Computed values

r²SCAN-D4/SMD//B3LYP-D4 with no outer waters and a literature proton hydration energy run on acid dissociation [Fe(CH3N5)(OH)(H2O)4]²⁺ ⇌ [Fe(CH3N5)(OH)2(H2O)3]⁺ + H⁺ in water, ligand, in any protonation state: 5-aminotetrazolate (remark: the same calculation in ωB97M-V/SMD missed its lab check; the method's mean absolute error on like measurements is 4.0 log units) finished: pKa at 25 °C = 0.1
ωB97M-V/SMD//B3LYP-D4 with no outer waters and a literature proton hydration energy run on acid dissociation [Al(HSO4)(H2O)5]²⁺ ⇌ [Al(SO4)(H2O)5]⁺ + H⁺ in water, ligand, in any protonation state: sulfate (remark: this method missed its lab check; the method's mean absolute error on like measurements is 4.1 log units) finished: pKa at 25 °C = -10.1, standard Gibbs energy of reaction at 25 °C = -57.6 kJ/mol
ωB97M-V/SMD//B3LYP-D4 with no outer waters and a literature proton hydration energy run on reaction [Ru(NH2OH)2(H2O)4]³⁺ ⇌ [Ru(NH2OH)2(OH)(H2O)3]²⁺ + H⁺ in aqueous solution, ligand, in any protonation state: hydroxylamine (remark: this method missed its lab check; the method's mean absolute error on like measurements is 4.1 log units) finished: pKa at 25 °C = -7.2, standard Gibbs energy of reaction at 25 °C = -41.3 kJ/mol
r²SCAN-D4/SMD//B3LYP-D4 with 12 explicit outer waters run on the aqueous equilibrium [In(NH3)2(H2O)4]³⁺ ⇌ [In(NH3)2(OH)(H2O)3]²⁺ + H⁺ (remark: the same calculation in ωB97M-V/SMD missed its lab check; the method's mean absolute error on like measurements is 2.6 log units) finished: pKa at 25 °C = -0.3
LC-ωPBE-D3(BJ)/SMD//B3LYP-D4 with no outer waters and a literature proton hydration energy run on the aqueous equilibrium [Sb(OH)3] + H2O ⇌ [Sb(OH)4]⁻ + H⁺ (remark: the same calculation in ωB97M-V/SMD missed its lab check; the method's mean absolute error on like measurements is 4.1 log units) finished: pKa at 25 °C = 18.4
PBE0-D3(BJ)/SMD//B3LYP-D4 with no outer waters and a literature proton hydration energy run on protolytic equilibrium [Nb(C4H4O6)(OH)3(H2O)] ⇌ H⁺ + [NbO(C4H4O6)(OH)2]⁻ + H2O in aqueous medium, ligand, in any protonation state: L-tartrate (remark: the same calculation in ωB97M-V/SMD missed its lab check; the method's mean absolute error on like measurements is 4.1 log units) finished: pKa at 25 °C = 2.4
r²SCAN-D4/SMD//B3LYP-D4 with no outer waters and a literature proton hydration energy run on dissociation of aqueous NH4⁺ into H⁺ and NH3 (remark: the same calculation in ωB97M-V/SMD missed its lab check; the method's mean absolute error on like measurements is 3.4 log units) finished: pKa at 25 °C = 8.3
ωB97M-V/C-PCM//B3LYP-D4 with no outer waters and a literature proton hydration energy run on acid dissociation [FeF(H2O)5]²⁺ ⇌ [FeF(OH)(H2O)4]⁺ + H⁺ in water (remark: the same calculation in ωB97M-V/SMD missed its lab check) finished: pKa at 25 °C = -8.9
PBE0-D3(BJ)/SMD//B3LYP-D4 with 12 explicit outer waters run on reversible dissociation of C7H6O3(aq) to C7H5O3⁻(aq) and H⁺(aq), ligand, in any protonation state: salicylate (remark: the method's mean absolute error on like measurements is 1.6 log units) finished: pKa at 25 °C = 1.9
LC-ωPBE-D3(BJ)/SMD//B3LYP-D4 with no outer waters and a literature proton hydration energy run on acid dissociation [Cr(OH)(H2O)5]²⁺ ⇌ [Cr(OH)2(H2O)4]⁺ + H⁺ in water (remark: the same calculation in ωB97M-V/SMD missed its lab check; the method's mean absolute error on like measurements is 4.1 log units) finished: pKa at 25 °C = 2.6
ωB97M-V/SMD//B3LYP-D4 with no outer waters and a literature proton hydration energy run on acid dissociation [La(H2PO4)(H2O)8]²⁺ ⇌ [La(HPO4)(H2O)8]⁺ + H⁺ in water, ligand, in any protonation state: phosphate (remark: this method missed its lab check; the method's mean absolute error on like measurements is 4.1 log units) finished: pKa at 25 °C = 4.0, standard Gibbs energy of reaction at 25 °C = 22.6 kJ/mol
DLPNO-CCSD(T)/CBS//B3LYP-D4 plus ωB97M-V/SMD solvation with no outer waters and a literature proton hydration energy run on the aqueous equilibrium [Ga(C3H4N2)(H2O)5]³⁺ ⇌ [Ga(C3H4N2)(OH)(H2O)4]²⁺ + H⁺, ligand, in any protonation state: pyrazole (remark: the same calculation in ωB97M-V/SMD missed its lab check; the method's mean absolute error on like measurements is 4.4 log units) finished: pKa at 25 °C = -3.6
r²SCAN-D4/SMD//B3LYP-D4 with 12 explicit outer waters run on loss of H⁺ and H2O from [SrCl(H2O)7]⁺ to give [SrCl(OH)(H2O)5] in water (remark: the same calculation in ωB97M-V/SMD missed its lab check; the method's mean absolute error on like measurements is 2.6 log units) finished: pKa at 25 °C = 12.6
ωB97M-V/SMD//B3LYP-D4 with 12 explicit outer waters plus a DLPNO-CCSD(T) correction found without them run on the aqueous equilibrium [Zn(HSO4)(H2O)5]⁺ ⇌ [Zn(SO4)(H2O)5] + H⁺, ligand, in any protonation state: sulfate (remark: the same calculation in ωB97M-V/SMD missed its lab check; the method's mean absolute error on like measurements is 1.9 log units) finished: pKa at 25 °C = -0.5
DLPNO-CCSD(T)/CBS//B3LYP-D4 plus ωB97M-V/SMD solvation with no outer waters and a literature proton hydration energy run on acid dissociation [Ru(H2O)6]²⁺ ⇌ [Ru(OH)(H2O)5]⁺ + H⁺ in water (remark: the same calculation in ωB97M-V/SMD missed its lab check; the method's mean absolute error on like measurements is 4.4 log units) finished: pKa at 25 °C = 10.1
ωB97M-V/SMD//B3LYP-D4 with no outer waters and a literature proton hydration energy run on the aqueous equilibrium [NbF4(OH)(H2O)] ⇌ [NbOF4(H2O)]⁻ + H⁺ (remark: this method missed its lab check; the method's mean absolute error on like measurements is 4.1 log units) finished: pKa at 25 °C = -7.5, standard Gibbs energy of reaction at 25 °C = -42.9 kJ/mol
ωB97M-V/SMD//B3LYP-D4 with 12 explicit outer waters plus a DLPNO-CCSD(T) correction found without them run on the aqueous equilibrium [WO2(C3H2O4)(OH)(H2O)]⁻ ⇌ [WO2(C3H2O4)(OH)2]²⁻ + H⁺, ligand, in any protonation state: malonate (remark: the same calculation in ωB97M-V/SMD missed its lab check; the method's mean absolute error on like measurements is 1.9 log units) finished: pKa at 25 °C = 5.1
PBE0-D3(BJ)/SMD//B3LYP-D4 with 12 explicit outer waters run on aqueous equilibrium [NbO(OH)4(H2O)]⁻ ⇌ [NbO2(OH)3]²⁻ + H2O + H⁺ (remark: the same calculation in ωB97M-V/SMD missed its lab check; the method's mean absolute error on like measurements is 2.2 log units) finished: pKa at 25 °C = 8.2
PBE0-D3(BJ)/SMD//B3LYP-D4 with no outer waters and a literature proton hydration energy run on loss of H⁺ and H2O from [Cu(C3H3O4)(H2O)4]⁺ to give [Cu(C3H2O4)(H2O)3] in water, ligand, in any protonation state: malonate (remark: the same calculation in ωB97M-V/SMD missed its lab check; the method's mean absolute error on like measurements is 4.1 log units) finished: pKa at 25 °C = -1.2
r²SCAN-D4/SMD//B3LYP-D4 with no outer waters and a literature proton hydration energy run on protolytic equilibrium [Mo(OH)4(H2O)2] ⇌ [Mo(OH)5(H2O)]⁻ + H⁺ in aqueous medium (remark: the same calculation in ωB97M-V/SMD missed its lab check; the method's mean absolute error on like measurements is 4.0 log units) finished: pKa at 25 °C = 9.6
r²SCAN-D4/SMD//B3LYP-D4 with no outer waters and a literature proton hydration energy run on acid dissociation [Sc(OH)(H2O)5]²⁺ ⇌ [Sc(OH)2(H2O)4]⁺ + H⁺ in water (remark: the same calculation in ωB97M-V/SMD missed its lab check; the method's mean absolute error on like measurements is 4.0 log units; a structure keeps a stray imaginary mode) finished: pKa at 25 °C = 3.4
ωB97M-V/SMD//B3LYP-D4 with 12 explicit outer waters run on reaction [WO2F3(H2O)]⁻(aq) ⇌ [WO2F3(OH)]²⁻(aq) + H⁺(aq) (remark: this method missed its lab check; the method's mean absolute error on like measurements is 1.6 log units) finished: pKa at 25 °C = 5.7, standard Gibbs energy of reaction at 25 °C = 32.7 kJ/mol
PBE0-D3(BJ)/SMD//B3LYP-D4 with 12 explicit outer waters run on acid dissociation [Cu(C3H4N2)(H2O)4]²⁺ ⇌ [Cu(C3H4N2)(OH)(H2O)3]⁺ + H⁺ in water, ligand, in any protonation state: imidazole (remark: the same calculation in ωB97M-V/SMD missed its lab check; the method's mean absolute error on like measurements is 2.2 log units) finished: pKa at 25 °C = 5.5
DLPNO-CCSD(T)/CBS//B3LYP-D4 plus ωB97M-V/SMD solvation with no outer waters and a literature proton hydration energy run on the aqueous equilibrium [TiO(HPO4)(H2O)4] ⇌ [Ti(HPO4)(OH)3(H2O)2]⁻ + H⁺, ligand, in any protonation state: phosphate (remark: the same calculation in ωB97M-V/SMD missed its lab check; the method's mean absolute error on like measurements is 4.4 log units) finished: pKa at 25 °C = 8.0
LC-ωPBE-D3(BJ)/SMD//B3LYP-D4 with no outer waters and a literature proton hydration energy run on protolytic equilibrium [CrF3(H2O)3] ⇌ [CrF3(OH)(H2O)2]⁻ + H⁺ in aqueous medium (remark: the same calculation in ωB97M-V/SMD missed its lab check; the method's mean absolute error on like measurements is 4.1 log units; a structure keeps a stray imaginary mode) finished: pKa at 25 °C = 9.2
ωB97M-V/SMD//B3LYP-D4 with 12 explicit outer waters plus a DLPNO-CCSD(T) correction found without them run on protolytic equilibrium [Zr(H3SiO4)(OH)3(H2O)2] ⇌ [Zr(H3SiO4)(OH)4(H2O)]⁻ + H⁺ in aqueous medium, ligand, in any protonation state: silicate (remark: the same calculation in ωB97M-V/SMD missed its lab check; the method's mean absolute error on like measurements is 1.9 log units) finished: pKa at 25 °C = 11.2
PBE0-D3(BJ)/SMD//B3LYP-D4 with 12 explicit outer waters run on reaction [CdCl(H2O)5]⁺(aq) ⇌ [CdCl(OH)(H2O)4](aq) + H⁺(aq) (remark: the same calculation in ωB97M-V/SMD missed its lab check; the method's mean absolute error on like measurements is 2.2 log units) finished: pKa at 25 °C = 10.6
PBE0-D3(BJ)/SMD//B3LYP-D4 with 12 explicit outer waters run on reaction [Si(C6H4O2)(OH)3]⁻(aq) ⇌ [SiO(C6H4O2)(OH)2]²⁻(aq) + H⁺(aq), ligand, in any protonation state: catecholate (remark: the same calculation in ωB97M-V/SMD missed its lab check; the method's mean absolute error on like measurements is 2.2 log units) finished: pKa at 25 °C = 9.3
LC-ωPBE-D3(BJ)/SMD//B3LYP-D4 with no outer waters and a literature proton hydration energy run on reaction [Ir(OH)2(H2O)4]⁺(aq) ⇌ [Ir(OH)3(H2O)3](aq) + H⁺(aq) (remark: the same calculation in ωB97M-V/SMD missed its lab check; the method's mean absolute error on like measurements is 4.1 log units) finished: pKa at 25 °C = 7.4
r²SCAN-D4/SMD//B3LYP-D4 with 12 explicit outer waters run on acid dissociation [Fe(NO3)(H2O)5]²⁺ ⇌ [Fe(NO3)(OH)(H2O)4]⁺ + H⁺ in water, ligand, in any protonation state: nitrate (remark: the same calculation in ωB97M-V/SMD missed its lab check; the method's mean absolute error on like measurements is 2.6 log units) finished: pKa at 25 °C = 1.1
PBE0-D3(BJ)/SMD//B3LYP-D4 with 12 explicit outer waters run on protolytic equilibrium [MnCl2(H2O)4] ⇌ H⁺ + [MnCl2(OH)(H2O)2]⁻ + H2O in aqueous medium (remark: the same calculation in ωB97M-V/SMD missed its lab check; the method's mean absolute error on like measurements is 2.2 log units) finished: pKa at 25 °C = 10.3
PBE0-D3(BJ)/SMD//B3LYP-D4 with 12 explicit outer waters run on reaction [Co(HO2)(H2O)5]⁺(aq) ⇌ [Co(HO2)(OH)(H2O)4](aq) + H⁺(aq), ligand, in any protonation state: peroxide (remark: the same calculation in ωB97M-V/SMD missed its lab check; the method's mean absolute error on like measurements is 2.2 log units) finished: pKa at 25 °C = 8.1